DFT results

cubic Ti-Sn compound Ti₃Sn (Pm3̄m), Nb_Sn center, 1 in every 8 substituted
functional: HSE06
density of electronic states g(E) within roughly 0.4 eV on either side of the Fermi level: 0.860 states/eV per atom

orthorhombic Pt-Ag-Cu compound Pt₃AgCu₈ (Pmmm)
functional: r²SCAN
density of electronic states g(E) within roughly 0.4 eV on either side of the Fermi level: 0.414 states/eV per atom

trigonal niobium tungsten molybdenum carbide NbW₃MoC₅ (P3m1)
functional: SG4
density of electronic states g(E) within roughly 0.4 eV on either side of the Fermi level: 0.309 states/eV per atom

hexagonal niobium sulfide Nb₃S₄ (P6₃/m), O_S center (6-fold site), 1 in every 16 substituted
functional: HSE06
density of electronic states g(E) within roughly 0.4 eV on either side of the Fermi level: 0.346 states/eV per atom

cubic Zr-Au-Sn compound Zr₆AuSn (Pm3̄), neutral Sn_Au center, 32-atom supercell
functional: optB86b-vdW
density of electronic states g(E) within roughly 0.4 eV on either side of the Fermi level: 0.973 states/eV per atom

trigonal cesium manganese vanadium chloride CsMnVCl₆ (P312)
functional: PBEsol
density of electronic states g(E) within roughly 0.4 eV on either side of the Fermi level: 0.465 states/eV per atom
spin polarization P close to the Fermi level: 100 %
maximum site-projected spin moment: 4.352 Bohr magnetons

TaMnIrRh (I-4m2), Co substituting for Mn, 1 in 8
functional: r²SCAN
remark: doubtful: it relaxed to a cell whose proportions differ from the given one's by over 8%
density of electronic states g(E) within roughly 0.4 eV on either side of the Fermi level: 0.487 states/eV per atom
spin polarization P close to the Fermi level: 0.21 %
total magnetization of the cell: 1.934 Bohr magnetons
maximum site-projected spin moment: 4.076 Bohr magnetons

tetragonal Ti-Ta-Ru-Al compound TiTa₂Ru₅Al₂ (P4/mmm), Fe_Ru center (next to 8 Al), 20% Fe-doped
functional: LDA
density of electronic states g(E) within roughly 0.4 eV on either side of the Fermi level: 0.618 states/eV per atom

MoSi2-type Ti₂Pd (I4/mmm), Hf_Ti center, 1 in every 18 substituted
functional: PBEsol
density of electronic states g(E) within roughly 0.4 eV on either side of the Fermi level: 0.759 states/eV per atom

triclinic zirconium tantalum molybdenum carbide Zr₂TaMoC₄ (P1)
functional: MS0
density of electronic states g(E) within roughly 0.4 eV on either side of the Fermi level: 0.352 states/eV per atom

trigonal Ta-Nb-W-Co compound TaNb₂WCo₈ (P3m1), neutral V_Nb center (next to 12 Co, 1 Nb and 3 Ta), 36-atom supercell
functional: HSE06
density of electronic states g(E) within roughly 0.4 eV on either side of the Fermi level: 0.538 states/eV per atom
spin polarization P close to the Fermi level: -10.74 %
total magnetization of the cell: 49.26 Bohr magnetons
maximum site-projected spin moment: 2.134 Bohr magnetons

monoclinic Ti₅Nb₃CN₇ (Cm)
functional: optB88-vdW
density of electronic states g(E) within roughly 0.4 eV on either side of the Fermi level: 0.421 states/eV per atom